When YPdGa in P$\bar{6}$2m is calculated with AM05 (remark: doubtful), the density of states within about 0.2 eV of the Fermi level is 0.667 states/eV per atom.

We ran r2SCAN on Au$_{2}$NbSe in R$\bar{3}$m and found that its density of states within about 0.2 eV of the Fermi level is 0.598 states/eV per atom and its mean Fermi velocity is 3.694 10⁵ m/s.

We ran BEEF-vdW on Zr$_{3}$S$_{2}$Se$_{2}$Te$_{2}$ in P$\bar{3}$m1 (+1% biaxial strain parallel to (0001)) and found that its density of states within about 0.2 eV of the Fermi level is 0.187 states/eV per atom, its energy relative to the unstrained cell is 1.665 meV/atom and its mean in-plane stress, positive in tension is 0.946 GPa.

When Hf$_{5}$C$_{4}$P in Immm is calculated with HSE06, the density of states within about 0.2 eV of the Fermi level is 0.123 states/eV per atom.

We ran r2SCAN on Sn$_{2}$Cd$_{2}$SeTe$_{3}$ in R$\bar{3}$m (at the lattice parameters of Sn$_{2}$Hg$_{2}$SeTe$_{3}$) and found that its density of states within about 0.2 eV of the Fermi level is 0.120 states/eV per atom.

We ran LDA on Sn$_{5}$Si$_{3}$ in P$\bar{4}$m2 (applied [110]–[001] shear of +3.38%) and found that its density of states within about 0.2 eV of the Fermi level is 0.114 states/eV per atom.

We ran SG4 on Ca$_{2}$LaPt$_{2}$PdGa$_{3}$ in Amm2 (P = 6 GPa) and found that its density of states within about 0.2 eV of the Fermi level is 0.542 states/eV per atom.

We ran r2SCAN on BaCo$_{2}$H$_{6}$ in P6/mmm and found that its density of states within about 0.2 eV of the Fermi level is 0.306 states/eV per atom, its spin polarisation near the Fermi level is -64.73 % and its largest spin moment on one atom is 1.345 μB.

We ran PBEsol on Cs$_{2}$TlScCl$_{6}$ in P4/mmm and found that its density of states within about 0.2 eV of the Fermi level is 0.158 states/eV per atom.

We ran PBEsol on HfTi$_{4}$W$_{5}$ in P4/mmm and found that its density of states within about 0.2 eV of the Fermi level is 1.505 states/eV per atom, its shear modulus (Hill average) is 42.59 GPa, its Young's modulus (Hill average) is 119.2 GPa, its elastic constant C11 is 242.2 GPa, its elastic constant C12 is 163.5 GPa and its elastic constant C13 is 181.6 GPa.

When β-Ta$_{2}$N (-1.5% biaxial strain parallel to (0001)) is calculated with HSE06, the density of states within about 0.2 eV of the Fermi level is 0.265 states/eV per atom and the mean in-plane stress, positive in tension is -7.892 GPa.

We ran LDA on CaAu$_{3}$Ni$_{2}$ in P6/mmm (at the lattice parameters of BaAu$_{3}$Ni$_{2}$) and found that its density of states within about 0.2 eV of the Fermi level is 0.701 states/eV per atom and its largest spin moment on one atom is 0.000 μB.

We ran r2SCAN-L on Ti$_{6}$CrSb$_{2}$ in Amm2 (P = 9 GPa) (remark: doubtful: the average over energy may be far from the value at the Fermi level itself, and can even change the other way) and found that its density of states within about 0.2 eV of the Fermi level is 1.044 states/eV per atom.

We ran PBEsol on Ti$_{3}$Nb$_{3}$Pt$_{2}$ in R32 and found that its density of states within about 0.2 eV of the Fermi level is 0.651 states/eV per atom.

When Nb$_{2}$MoS$_{2}$Se$_{4}$ in P3m1 (ε_[11$\bar{2}$0] = +2.4%, uniaxial) is calculated with LDA, the density of states within about 0.2 eV of the Fermi level is 0.621 states/eV per atom.

When Ca$_{2}$N$_{2}$Cl in C2/c is calculated with mBEEF, the density of states within about 0.2 eV of the Fermi level is 0.303 states/eV per atom.

When ZrPtAl in P$\bar{6}$2m (uniaxial ε_[1$\bar{1}$00] = -3%, ε$_{⊥}$ = 0) is calculated with rev-vdW-DF2 (remark: doubtful: the average over energy may be far from the value at the Fermi level itself, and can even change the other way), the density of states within about 0.2 eV of the Fermi level is 0.650 states/eV per atom.

When Hf$_{4}$CuAl in P4/mmm is calculated with AM05, the density of states within about 0.2 eV of the Fermi level is 0.780 states/eV per atom.

When Nb$_{4}$Al in Fmmm is calculated with LDA, the density of states within about 0.2 eV of the Fermi level is 0.981 states/eV per atom.

When MgGdPd4In2 in R-3m is calculated with mBEEF, the density of states within about 0.2 eV of the Fermi level is 0.362 states/eV per atom, the spin polarisation near the Fermi level is 3.81 % and the largest spin moment on one atom is 6.912 μB.

When La$_{2}$Zn$_{5}$Sn$_{3}$ in P$\bar{4}$m2 is calculated with PBEsol, the density of states within about 0.2 eV of the Fermi level is 0.294 states/eV per atom.

When Ta$_{4}$CoW$_{5}$ in P4/mmm is calculated with HSE06, the density of states within about 0.2 eV of the Fermi level is 0.445 states/eV per atom, the spin polarisation near the Fermi level is 4.68 % and the largest spin moment on one atom is 2.054 μB.

We ran AM05 on ZrW$_{2}$C$_{2}$ in Immm and found that its density of states within about 0.2 eV of the Fermi level is 0.487 states/eV per atom.

When Pb$_{2}$CSn in Ama2 (+0.5% biaxial strain parallel to (001)) is calculated with WC, the density of states within about 0.2 eV of the Fermi level is 0.330 states/eV per atom.

We ran rVV10+U on GdPd$_{2}$Ga$_{3}$ in P6/mmm and found that its density of states within about 0.2 eV of the Fermi level is 0.364 states/eV per atom, its spin polarisation near the Fermi level is -4.55 % and its largest spin moment on one atom is 6.904 μB.

We ran HSE06 on YRh$_{2}$Zn$_{3}$ in P6/mmm and found that its density of states within about 0.2 eV of the Fermi level is 0.438 states/eV per atom.

We ran r2SCAN+rVV10 on 1T-HfTe$_{2}$ and found that its density of states within about 0.2 eV of the Fermi level is 0.166 states/eV per atom and its mean Fermi velocity is 3.700 10⁵ m/s.

When ScIn$_{2}$S$_{4}$ in R$\bar{3}$m is calculated with rev-vdW-DF2, the density of states within about 0.2 eV of the Fermi level is 0.496 states/eV per atom.

We ran r2SCAN+rVV10 on Mo3Co4Sn2 in P-3m1 (+2.25% shear strain between [1-100] and [0001]) and found that its density of states within about 0.2 eV of the Fermi level is 0.569 states/eV per atom, its spin polarisation near the Fermi level is 26.54 % and its largest spin moment on one atom is 1.674 μB.

We ran HSE06 on Pd$_{3}$InSn$_{2}$ in P6/mmm and found that its density of states within about 0.2 eV of the Fermi level is 0.186 states/eV per atom.

When VReSe$_{4}$ in Cm (P = 4 GPa) is calculated with r2SCAN+rVV10, the density of states within about 0.2 eV of the Fermi level is 0.333 states/eV per atom.

We ran rMS-RPBEl on TiWPt$_{2}$Al$_{4}$ in Pmm2 (-1% biaxial strain parallel to (001)) and found that its density of states within about 0.2 eV of the Fermi level is 0.493 states/eV per atom.